C vacancy near the interface of nitrided SiO2 on the polar faces of 4H-SiC, 1.3 Å into the 4H-SiC from interface 1, the Si face, (0001), of 4H-SiC against nitrided SiO2, at a site bonded to 4 Si | r2SCAN (remark: one site in one model; the defect moves or rebonds away from this site; the same calculation in HSE06 missed its lab check) | effective electron correlation energy, U_eff, of the defect in charge state +1: 0.40 eV | effective electron correlation energy, U_eff, of the defect in charge state 0: 0.81 eV
interstitial O near the interface of amorphous Al2O3 on amorphous InGaZn4O7, 0.1 Å into the amorphous Al2O3 from interface 1, bonded to 2 O at charge +2, bonded to 2 Al + 3 Zn at charge -2 | TASK (remark: one site in one model; not converged with the cell's size; its depth differs with its charge; the same calculation in HSE06 missed its lab check) | effective electron correlation energy, U_eff, of the defect in charge state +1: -0.43 eV
dangling bond on a C atom bonded to three C, near the interface of SiO2 on diamond(111), 0.9 Å into the diamond from interface 1 | TASK (remark: one site in one model; the same calculation in HSE06 failed its lab check on Si and SiC) | effective electron correlation energy, U_eff, of the defect in charge state 0: 3.00 eV
H interstitial near the HfO2–Ge(001) interface, 3.8 Å into the amorphous HfO2 from interface 1, the upper (001) face of Ge against HfO2, bonded to 1 O at charge +1, bonded to 3 Hf at charge -1 | r2SCAN (remark: one site in one model; includes a wider rearrangement of the stack; its rebonding leaves an atom further out short of a bond; its depth differs with its charge; the same calculation in HSE06 missed its lab check) | effective electron correlation energy, U_eff, of the defect in charge state 0: -1.67 eV
an Al vacancy near the interface of pseudomorphic Al0.25Ga0.75N on GaN(0001), 6.1 Å into the Al0.25Ga0.75N from interface 2, the N face, (000-1), of GaN against Al0.25Ga0.75N, at a site bonded to 4 N | TASK (remark: one site in one model; not converged with the cell's size; the same calculation in HSE06 missed its lab check) | effective electron correlation energy, U_eff, of the defect in charge state -2: 0.35 eV
interstitial-type N defect near the boundary of non-crystalline Al2O3 on non-crystalline InGa3Zn2O8, 0.7 Å into the amorphous InGa3Zn2O8 from interface 2, bonded to 1 In + 2 O at charge +3, bonded to 1 Ga + 1 O + 2 Zn at charge -1 | TASK (remark: one site in one model; includes a wider rearrangement of the stack; not converged with the cell's size; the same calculation in HSE06 missed its lab check) | effective electron correlation energy, U_eff, of the defect in charge state +2: 0.50 eV
O vacancy near the amorphous SiO2/β-Ga2O3(-201) interface, 3.1 Å from interface 2 in a-SiO2, coordinated by 2 Si | HISS (remark: one site in one model; includes a wider rearrangement of the stack; its rebonding leaves an atom further out short of a bond; not converged with the cell's size; the same calculation in HSE06 missed its lab check) | effective electron correlation energy, U_eff, of the defect in charge state +1: -2.90 eV
a Si vacancy near the interface of HfO2/SiO2 on Si(001), 7.2 Å into the Si from interface 1, the upper (001) face of Si against SiO2, at a site bonded to 4 Si | HSE06 (remark: one site in one model; a nearby site is lower; a lower state of another sort isn't counted; the defect moves or rebonds away from this site; this method missed its lab check) | effective electron correlation energy, U_eff, of the defect in charge state 0: 0.29 eV | effective electron correlation energy, U_eff, of the defect in charge state -1: 0.43 eV